DFT results

Ru(acac)2(CO)$_2$* → Ru(acac)(CO)$_2$* + acac* (acac = acetylacetonate) on Ru(0001) with a preadsorbed B layer of 23.9 per nm², 1.59 nm² cell, acac: acetylacetonate by RPBE//rev-vdW-DF2 (remark: the surface itself rearranges; the search may have missed a lower arrangement of the layer; only an estimate, as no saddle converged; the clean surface's value is doubtful; it binds differently on the clean surface) => transition-state energy relative to that on the clean surface, both referenced to the gas phase 1.22 eV
reaction Zr(MeCp)* + H* → Zr* + MeCpH* on Al-terminated D023-ZrAl3(110), MeCpH: 1-methylcyclopentadiene by harmonic transition-state theory on RPBE//rev-vdW-DF2 (remark: the path's real top is probably higher; only an estimate, as no saddle converged) => log₁₀(k_−1/s⁻¹), reverse step, per site with θ = 1 for each reacting adsorbate, T = 300 °C 8.2
InGaZnO4 (P2/m), F on O's site next to interstitial F, with its cations ordered, on the O site with 2 Ga + 2 Zn neighbours at a mean 1.99 Å, net spin 2 μB at charge +2 and 1 μB at charge +1, in a metastable form at charge +1 by HISS => ΔQ (+2/+1) 3.25 amu^½ Å, maximum atomic displacement between charge states +2 and +1 0.19 Å
rutile GeO$_2$, V$_{\mathrm{O}}$-Sb$_{\mathrm{Ge}}$ associate, defect charge of +1 by r²SCAN (remark: the vacancy's electrons may be shared out unevenly) => q$_{Bader}$(O) averaged over 3 atoms 2.9 Å from the defect center -1.28 e, q$_{Bader}$(O) averaged over 2 atoms 3.3 Å from the defect center -1.27 e, Bader charge of one O atom 3.5 Å from the defect center -1.27 e, Bader charge of one Ge atom 3.8 Å from the defect center 2.59 e, Bader charge of one O atom 4.1 Å from the defect center -1.30 e, Bader charge of one O atom 4.4 Å from the defect center -1.31 e
amorphous In-Ga-Zn-O (In:Ga:Zn = 2:3:1), Ga atom (neighbours O at 1.85, 1.87, 2.11 and 2.16 Å; H at 1.60 Å; nearest metal Ga at 3.30 Å; 1.6 Å from the defect) at an O vacancy holding one H (charge +1; as H on metal; the missing O was bonded to 2 In and 2 Ga; nearest metals Ga at 1.9 Å, Ga at 2.4 Å, In at 2.4 Å, In at 2.8 Å and In at 3.4 Å) by HSE06 on r²SCAN geometries (remark: such values missed their lab check; a learned potential made the glass) => ⁷¹Ga C_Q -27.1 MHz, electric field gradient asymmetry parameter 0.82
hydroxylated anatase TiO$_2$(001) surface (4.7 terminal OH/nm²), C atom (in C5H5Mg; bonded to H, 2 C and Mg; one of 5 alike) of the adsorbed product of the step O-H* + MgCp2 → O-Mg(C5H5)* + CpH, 0.78 nm⁻² coverage by PBEsol ΔSCF on r²SCAN+rVV10 geometries (remark: not checked against measurements; the real surface's full reconstruction is left out; the product may have lower forms) => C 1s binding energy shift relative to C bonded to H, 2 C and Mg in gas-phase MgCp2 -1.29 eV
amorphous In-Ga-Zn oxide (In:Ga:Zn = 5:1:3), O atom (bonded to 3 In and 1 Zn; 2.69 Å from the defect) at interstitial H (charge -1; as H on metal; nearest metals Zn at 1.7 Å, In at 1.9 Å, In at 2.7 Å, In at 3.3 Å and Ga at 3.3 Å) by HSE06 on r²SCAN geometries (remark: such values missed their lab check; a learned potential made the glass; usually not the lowest form at this charge) => ¹⁷O C_Q 2.61 MHz
the gas-phase reaction CoCp(CO) + Si(OH)3(Si(OH)3) → Co(Si(OH)3)2Cp(CO), second reactant: a molecular model of an oxygen vacancy, which is an Si-Si bond; surface modeled: silica by PW6B95-D3(BJ)//ωB97X-D3(BJ) (remark: not checked against measurements) => Δ$_r$H(298 K) -148.0 kJ/mol
SiH$_4$* + I* → SiH$_3$* + HI* on Si-terminated Mo$_3$Si(110) with an I precoverage of 5.9 per nm², in-plane cell area 1.35 nm² by r²SCAN+rVV10//rev-vdW-DF2 (remark: not checked against measurements; an adsorbed state may be short-lived) => energy of reaction with all species adsorbed separately 0.31 eV
SiH$_3$SiHSiH$_3$* on Ni/Si-terminated NiSi(111) bearing 1.3 pre-adsorbed N,N′-diisopropylacetamidinate (iPr-amd) ligands per nm², 1.54 nm² cell, iPr-amd: N,N'-diisopropylacetamidinate by rev-vdW-DF2 (remark: this method missed its lab check on clean surfaces; an adsorbed state may be short-lived) => formation energy ΔE$_f$ with respect to gaseous SiH$_4$ and H$_2$ -0.94 eV
diffusion of the interstitial B along the coincidence interface of tetragonal MoSi2(110) with Si-terminated 3C-SiC(111), 4:9 lattice match, 0.1° rotation, strains of -2% and -2.3% in SiC by r²SCAN (remark: this method missed its lab check; an idealized interface) => segregation energy referenced to the identical defect in bulk MoSi$_2$ (negative values favor segregation) -1.50 eV
cubic Y2O3 (Ia-3), N on O's site, net spin 1 μB at charge +2 and 0 μB at charge +1 by HISS (remark: one charge is never the lowest (negative U); the spin is unsure; such barriers missed their lab check, and real ones can be far lower) => electron capture barrier E$_b$ (classical, CCD, initial charge state q = +2) 1.37 eV, Marcus electron-capture barrier, q = +2 1.02 eV
amorphous gallium zinc oxide with an atomic Ga:Zn ratio of 5:1, O atom (bonded to 2 Ga and 1 Zn; 3.49 Å from the defect) at an O vacancy (charge 0; the missing O was bonded to 2 Ga and 1 Zn; nearest metals Ga at 1.2 Å, Ga at 1.6 Å, Zn at 2.5 Å, Ga at 3.1 Å and Ga at 3.3 Å) by r²SCAN (remark: not checked against measurements; a learned potential made the glass; with the core hole its sign may differ) => O 1s binding energy shift in the initial-state approximation, relative to the O mean in the pristine film -0.03 eV, initial-state ΔBE(O 1s) vs. the same atom without the defect 0.14 eV
hydroxylated α-cristobalite SiO$_2$(101) (single silanols, 4.9 OH/nm²), band of the Si-O stretch of OH bonded to Si (mixed with the motion of the slab's own bonds; 5 modes per cell) at the reacting site after the step O-SiMe3* + Si2Cl6 → O-Si(SiCl3)Cl2* + SiMe3Cl (earlier: SiMe3(NMe2) binds at O-H and loses NMe2 as HNMe2; SiCl3 = trichlorosilyl), in-plane cell area of 1.6 nm² by GGA-PBEsol (remark: such values missed their lab check in r2SCAN+rVV10; the product may have lower forms) => mean harmonic wavenumber weighted by IR intensity 948 cm⁻¹
Al monomer at a close-packed step on Nb(110) by GGA-PBEsol => distance to the nearest Nb atom at the step's foot 2.64 Å, atoms-in-molecules (Bader) charge at the step foot -0.02 e, absolute Hirshfeld spin moment at the foot of the step 0.00 μB
the gas-phase dissociative ionization e⁻ + PtHMe(cod) → PtHMe + cod⁺ + 2 e⁻, cod: 1,5-cyclooctadiene by r²SCAN-D4//ωB97X-D3(BJ) (remark: not checked against measurements) => thermochemical onset at 0 K 10.99 eV